Calculated properties

Within optB88-vdW on rev-vdW-DF2 geometries, an ordered monolayer of the carboxylic acid C7H5F9O2 (R-COOH → RCOO* + ½ H2, R = 1H,1H,2H,2H-perfluorohexyl) on clean Cu(111) (grafting density 3.64 molecules/nm², 2 per simulation cell) (remark: this kind of calculation missed its lab check; such changes were mostly too negative; noisy by about 0.05 eV) is found to have a work function change upon coating of 1.12 eV.